Computed values

At the HSE06 at r²SCAN's lattice level, the nitrogen–nitrogen complex (N(C)–N(i)) in 4H-SiC (4H polytype, charge +1, Cs symmetry, local vibrational mode: the 2nd highest of 5) shows a harmonic wavenumber ν̃ of 1081 cm⁻¹.

According to rev-vdW-DF2, the band of the symmetric C-H stretch of CH3 bonded to C (mixed with the symmetric C-H stretch of CH2 bonded to two C; one mode per cell) at the reacting site after the step O-H* + Si(nPr)Cl3 → O-Si(nPr)Cl2* + HCl on (-111) facet of monoclinic HfO2 hydroxylated to 2.3 terminal and 2.3 bridging OH sites per nm² (1.3 nm² surface cell) (remark: such values missed their lab check in r2SCAN+rVV10; the product may have lower forms) has a band position (harmonic approximation) of 2929 cm⁻¹.

At the r²SCAN+rVV10 level, the band of the Sn-H stretch of SnH bonded to three Si (one mode per cell) at the reacting site before the step H* + H* → H2(g) (at neighbouring atoms of two dimers in one row (Si-H and Sn-H)) on H-capped (001) face of silicon with 2×1 periodicity (2.4 nm² surface cell) shows a band position (harmonic approximation) of 1866 cm⁻¹, an anharmonic wavenumber estimated from a Morse potential of 1798 cm⁻¹ and a harmonic vibrational frequency upon H-to-D isotopic substitution of 1325 cm⁻¹.

According to rev-vdW-DF2, the band of the rock of NH2 bonded to Si (3 modes per cell) at the reacting site before the step N-H* + Hf(NMe2)4 → N-Hf(NMe2)3* + HNMe2 on amorphous Si3N4 with 4.3 NH2 and 4.3 NH per nm² (1.2 nm² cell) (remark: such values missed their lab check in r2SCAN+rVV10; one small patch, and a learned potential made the glass) has an intensity-weighted average harmonic wavenumber of 845 cm⁻¹.

According to r²SCAN+rVV10, the band of the antisymmetric Ru-C stretch of CH bonded to two C and two Ru (mixed with the antisymmetric Ru-C stretch of CH bonded to two C and Ru; one mode per cell) at the reacting site after the step RuCp2 → C10H9Ru* + H* (RuCp2 dissociates at a C-H bond of a ring) on clean Ru(0001) (1.0 nm² surface cell) (remark: such values missed their lab check in r2SCAN+rVV10; the product may have lower forms) has a band position (harmonic approximation) of 450 cm⁻¹ and a harmonic vibrational frequency upon H-to-D isotopic substitution of 429 cm⁻¹.

At the RPBE at r²SCAN's lattice level, Mn on Ga's site next to Si on Ga's site in wurtzite GaN (P63mc) (charge 0, Cs symmetry, local vibrational mode: the highest of 8, mainly a stretch of N-Si) shows a harmonic wavenumber ν̃ of 822 cm⁻¹.

At the RPBE at r²SCAN's lattice level, a boron substitutional on germanium in α-quartz GeO2 (P3_121) (charge -1, C2 symmetry, local vibrational mode: the highest of 4, in a phonon gap) (remark: its lab check passed, but had no case like this) shows a harmonic wavenumber ν̃ of 768 cm⁻¹.

According to r²SCAN+rVV10, the band of the O-H stretch of OH bonded to Mo (one mode per cell) at the reacting site after the step O-MoCl4* + H2O → O-MoCl3(OH)* + HCl (earlier: MoCl5 binds at O-H and loses Cl as HCl) on hydroxylated α-Al2O3(0001), with 15.3 bridging OH per nm² (1.4 nm² cell) (remark: such values missed their lab check in r2SCAN+rVV10; the product may have lower forms) has a band position (harmonic approximation) of 3695 cm⁻¹, an anharmonic wavenumber estimated from a Morse potential of 3501 cm⁻¹ and a harmonic vibrational frequency upon H-to-D isotopic substitution of 2688 cm⁻¹.